Calculated properties

- B6NP5 (P-62m): LDA (remark: doubtful: it includes the strain energy of another functional's geometry) energy of mixing from BN and BP in the P63/mmc structure 146.9 meV/atom
- B3N2P (Cmcm): GFN1-xTB (tight binding) (remark: doubtful: the cell and its end members may not have kept one structure) energy of mixing from BN and BP in the P63/mmc structure 194.8 meV/atom